formula & symmetry & system & functional & remark & result \\
\hline
vulcanite CuTe & Pmmn & sheet, 2 layers & r²SCAN+D4 & - & DOS near EF (about ±0.2 eV) 0.351 states/eV per atom \\
Ni & Fm-3m & (001) surface, 8.7 Å film & DFT (PBEsol) & - & DOS near EF (about ±0.2 eV) 1.667 states/eV per atom; spin polarization near the Fermi level -80.38 %; maximum local spin moment 0.783 Bohr magnetons \\
fluorite-type CoSi2 & Fm-3m & (1 1 1) surface, 12.3 Å film & r2SCAN meta-GGA & - & DOS near EF (about ±0.2 eV) 0.498 states/eV per atom \\
YAlSi & Cmcm & (1 1 0) surface, 14.9 Å film & DFT-LDA & - & DOS near EF (about ±0.2 eV) 0.463 states/eV per atom \\
TiCoNiSi2 & I-4m2 & - & DFT (PBEsol) & - & DOS near EF (about ±0.2 eV) 0.754 states/eV per atom \\
PdNiGeSi & Pmn2_1 & (1 0 0) surface, 7.0 Å film & r2SCAN meta-GGA & - & DOS near EF (about ±0.2 eV) 0.366 states/eV per atom \\
CoFe & Cmmm & (1 0 0) surface, 5.6 Å film & DFT (PBEsol) & - & DOS near EF (about ±0.2 eV) 1.082 states/eV per atom; maximum local spin moment 2.893 Bohr magnetons \\
HfZrNbTe6 & Cm & - & r²SCAN+rVV10 & - & DOS near EF (about ±0.2 eV) 0.471 states/eV per atom \\
TaSnS4 & P2/m & - & r2SCAN meta-GGA & - & DOS near EF (about ±0.2 eV) 0.411 states/eV per atom \\
Co2CuAl & - & (001)-cut slab, about 8 Å thick (on the ordered crystal's own axes), with Ti for the outermost Al & r2SCAN meta-GGA & doubtful & DOS near EF (about ±0.2 eV) 0.728 states/eV per atom; spin polarization near the Fermi level -39.40 %; maximum local spin moment 1.652 Bohr magnetons \\
NbGe2 & I4/mmm & (0 0 1) surface, 12.7 Å film & DFT (PBEsol) & - & DOS near EF (about ±0.2 eV) 0.342 states/eV per atom \\
NbBiCl & P3m1 & isolated sheet, 2 layers & DFT-LDA & doubtful: the differences between the cells may be largely numerical noise or rounding & DOS near EF (about ±0.2 eV) 0.569 states/eV per atom \\